DFT results

| Crystal | Space group | Functional | Remark | Calculated minimum direct band gap [eV] | Calculated band-gap energy (incl. SOC) [eV] |
|---|---|---|---|---|---|
| tetragonal Hg1 Rb2 Sn1 Te4 | I4̄2m | DFT-HSE06 | - | 1.58 | 0.99 |
| TbAsO4 | I41/amd | DFT-HSE06 | 4f levels left out | 6.13 | 6.13 |